compound, space group, functional, result
tetragonal copper cadmium tin sulfide (001) deposited on α-CaF2(110), -, r²SCAN+rVV10, work per unit area to separate the interface into two free surfaces 0.446 J m-2; d_min (film–substrate) 2.14 angstrom; interface dipole (ID) 1.18 eV
cubic SrN2O6(111) with a trigonal magnesium chloride (0001) overlayer, -, r²SCAN+rVV10 with HSE06 band edges, VBO (MgCl2 − SrN2O6) 0.832 eV; CBO (MgCl2 − SrN2O6) 2.05 eV
cubic iridium(111) deposited on body-centered tetragonal protactinium(110), -, r²SCAN+rVV10, work per unit area to separate the interface into two free surfaces 5.68 J m-2; d_min (film–substrate) 2.59 angstrom; work function difference (Ir minus Pa) 1.93 eV
Zr3ZnO, "Pm-3m, cubic", r²SCAN, net magnetic moment μ 0.00 μB per atom